Within r²SCAN+rVV10, the band of the rock of CH3 bonded to Si (mixed with the antisymmetric Si-C stretch of CH3 bonded to Si; the 2nd highest in wavenumber of 3 such; 2 modes per cell) at the reacting site after the step Si-H* + SiMe3(NMe2) → Si-SiMe3* + HNMe2 on Si₀.₅Ge₀.₅(100)-(2×1) at 1 ML H coverage (one H on each dimer atom) (cell area 1.2 nm²) (remark: one random arrangement of the alloy; the product may have lower forms) is found to have an intensity-weighted average harmonic wavenumber of 746 cm⁻¹.